Calculated properties

When SiHF2(a) → SiHF(a) + F(a) on the Ir(211) facet is calculated with rev-vdW-DF2 (remark: this method missed its lab check), the activation energy from the adsorbed reactant is 0.94 eV.
When the reaction MoO(PhEt)* → Mo(PhEt)* + O* on Mo(321) (PhEt: ethylbenzene) is calculated with harmonic transition-state theory on optB88-vdW//rev-vdW-DF2 (remark: the same calculation in rev-vdW-DF2 missed its lab check on barriers), the log10(k_1/s⁻¹), forward step, T = 200 °C is 2.2, the log10(k_1/s⁻¹), forward step, T = 300 °C is 4.0, the log10(k_1/s⁻¹), forward step, T = 400 °C is 5.3 and the 300 °C reverse rate constant per site at unit coverages, log10(k/s⁻¹) is 5.1.
We ran r2SCAN+rVV10 on a surface N atom (bonded to 3 H and Al; donating 3 H bonds to N; level with the surface's top heavy atom; one of 3 alike) of AlN(0001) with 75% NH2 and 25% NH3 on the top-layer Al sites (remark: the slab has an unscreened polarization field) and found that its N-H bond length (min) is 1.02 Å, its longest N–H bond is 1.04 Å, its internuclear distance of the nitrogen-aluminum bond is 1.93 Å and its minimum d(H···A) for hydrogen bonds donated to N is 1.90 Å.
When SiH2 adsorbed on CsCl-type RuSi(110) with Ru/Si termination is calculated with optB88-vdW//rev-vdW-DF2 (remark: the same calculation in rev-vdW-DF2 missed its lab check), the E_f (vs. SiH4(g), H2(g)) is -0.71 eV.
When an In atom (bonded to 5 O; to 6 O without the defect; 2.49 Å from the defect) at an O vacancy holding one H (charge +1; as H on metal; the missing O was bonded to 2 In, 1 Ga and 1 Zn; nearest metals Ga at 2.0 Å, In at 2.3 Å, In at 2.5 Å, Zn at 2.5 Å and In at 3.4 Å) in amorphous In-Ga-Zn oxide (In:Ga:Zn = 5:1:3) is calculated with LAK on r2SCAN geometries (remark: such values missed their lab check, which had only other elements; a learned potential made the glass), the ¹¹⁵In NMR quadrupolar coupling parameter C_Q is 145 MHz.
When the reaction S (adatom) + Si (top layer) → S (top layer) + Si (adatom) (an adatom's exchange into the top layer) on clean strained-Si (001) surface (2×1, −1.5% in-plane strain) (lateral cell area of 2.29 nm²) is calculated with transition-state theory on rev-vdW-DF2//r2SCAN+rVV10 (remark: not checked against measurements; a bare dimer is flat rather than buckled in some state), the log k (base 10, s⁻¹), 400 °C is 3.2, the log k (base 10, s⁻¹), 600 °C is 5.4, the log k (base 10, s⁻¹), 800 °C is 6.9 and the log k (base 10, s⁻¹), 1000 °C is 7.9.
We ran DFT-r2SCAN on wurtzite-type Al0.67Sc0.33N with yttrium substituted on 16.7% of the cation sites (no applied stress, one quasirandom Al24Sc16Y8N48 supercell, lowest-energy route found for polarity inversion of 48 f.u., path unconstrained) (remark: not checked against measurements) and found that its polarization reversal barrier is 41.6 meV per formula unit.
When the reaction MoCl5 → MoCl4* + Cl* at a full inhibitor layer of bis(dimethylamino)dimethylsilane (bound by SiMe2(NMe2)2 + H* → SiC4H12N* + C2H7N; 1.7 per nm²) on amorphous HfO2 surface with an OH density of 6.7 nm⁻² (1.19 nm² supercell, gas pressure 10 Pa) is calculated with transition-state theory on HSE06-D3(BJ)//r2SCAN+rVV10 (remark: not checked against measurements; a higher saddle may lie on the way; a surface atom is drawn up, over an unknown barrier; an unconfirmed saddle; its electronic state is in doubt; one patch of a glass that a learned potential made; the product can fall back, so it assumes a further step that takes 1 s; with estimated vibrations), the log10 of the net rate per site in s⁻¹ at 250 °C, for this reaction in the absence of competing ones is 2.9, the log10 of the net rate per site in s⁻¹ at 400 °C, for this reaction in the absence of competing ones is 2.0 and the log10 of the net rate per site in s⁻¹ at 550 °C, for this reaction in the absence of competing ones is 1.1.
When an ordered monolayer of the phosphonic acid C7H9O3P (R-PO(OH)2 → RPO3H* + H*, R = benzyl, H* on a surface anion) on bare wurtzite ZnO(10-10) (2.39 molecules per nm², 2 per cell) is calculated with r2SCAN+rVV10 on rev-vdW-DF2 geometries (remark: not checked against measurements; protons moved, so the layer isn't quite the equation's product), the monolayer formation energy per molecule from the uncoated substrate and the vapor (negative values favorable) is -4.27 eV.
When B on C's site next to P on Si's site in 3C-SiC [F-43m] (in its lowest form at each charge) is calculated with DFT-r2SCAN (remark: not checked against measurements), the relaxation volume at charge +1, Fermi level at the top of the valence band is 2.4 Å3, the relaxation volume for q = +1, E_F at the CBM is 2.0 Å3, the minimum dE_f/dε over defect orientations for biaxial tensile strain in the (001) plane, q = +1, E_F at the VBM is -66 meV/%, the max. slope of formation energy vs. (001) biaxial tensile strain across orientational variants of the defect, q = +1, E_F = VBM is -6 meV/%, the dE_f/dε for uniaxial stress ∥ [110] (ε > 0 in tension, q = +1, E_F = E_VBM, min. over orientations) is -44 meV/% and the max. dE_f/dε over orientations (uniaxial stress ∥ [110], tensile ε > 0, q = +1, E_F = E_VBM) is 38 meV/%.
We ran ωB97M-V/SMD//B3LYP-D4 on the Zn-O cleavage step in wet etching of In, Ga, Zn or Sn oxide (e.g. IGZO or ITO) with aqueous HF (cluster model Zn(OH)(H2O)2-OGa(OH)2(H2O)) (explicit solvation by 3 further H2O, 1 mol dm⁻³ etchant, mechanism in which the metal first coordinates the new ligand) (remark: this method missed its lab check; the change with temperature is unreliable; the metal has fewer neighbors than in many solids, so may react far more easily than its film; the metal may hold too few waters; ωB97M-V's barriers on metals are below measured ones; forms with a further bridge, which can be much lower, were left out) and found that its Gibbs energy of activation at 80 °C taken as the largest increase from the reactants or any preceding minimum is 24.1 kJ mol⁻¹ and its log10 k (Eyring, per bond, k in s⁻¹, 80 °C, 1 M etchant) is 9.3.
We ran r2SCAN+rVV10 on a surface Ge atom (bonded to H, Si and Ge, and to Si of the adsorbate; 0.1 Å above the adsorbate-free surface's top heavy atom) beside reacted SiCl2 (inserted into a surface Ge-Si bond) on Si0.5Ge0.5(100)-(2×1) slab whose dimer atoms each carry one H (θ = 0.82 nm⁻²) (remark: one random arrangement of the alloy; other products may be lower) and found that its internuclear distance of the germanium-hydrogen bond is 1.54 Å, its internuclear distance of the germanium-silicon bond is 2.40 Å, its length of the Ge–Ge bond is 2.44 Å and its surface–adsorbate Ge–Si bond length is 2.37 Å.